C2H8N4O4Se (P-1) was studied in r2SCAN+rVV10 shifted to the HSE06 gap, where its index of refraction at 32° to the b-axis for a wavelength of 589 nm equals 1.54, its refractive index at 589 nm in a direction 4° from the a axis equals 1.78 and its n (λ = 589 nm, E at 52° to c) equals 1.79.
Ni2Rh2Ir (R-3m) was studied in DFT (r2SCAN), where its (ρλ)_max (worst transport axis) equals 9.91 ×10⁻¹⁶ Ω m².
BSeF (R3m) was studied in r2SCAN + spin-orbit coupling, where its band gap E_g including spin-orbit coupling (r2SCAN) equals 3.35 eV.
BaAuGa (P-6m2) was studied in DFT (r2SCAN) (remark: metallic, and in good metals electrons carry most of the heat), where its Pugh's ratio B/G equals 2.78, its v_l equals 2.98 km/s, its sound velocity v_T (shear mode) equals 1.47 km/s, its average elastic wave velocity v_m equals 1.65 km/s, its T_Debye equals 161 K and its minimal lattice thermal conductivity (k_min) equals 0.35 W/(m·K).
Ba5Mg4In4 (I4/m) was studied in DFT (r2SCAN), where its formation energy equals -0.37 eV atom⁻¹.
Within DFT (r2SCAN), Cd2ZnPuO6 (R3) is found to have a formation energy of -1.85 eV atom⁻¹.
Within DFT (r2SCAN), Sc4Mg5Pd2 (P2/m) is found to have an elastic modulus c11 of 90.9 GPa, an elastic modulus c12 of 29.5 GPa, an elastic modulus c13 of 35.9 GPa, an elastic modulus c22 of 72.3 GPa, an elastic modulus c23 of 42.4 GPa and an elastic modulus c33 of 105 GPa.
Within DFT (r2SCAN), Ca5Ag2Ga (I4/mcm) is found to have an Im ε_inter at ħω = 3 eV of 3.0 and an Im ε_inter at ħω = 5 eV of 3.7.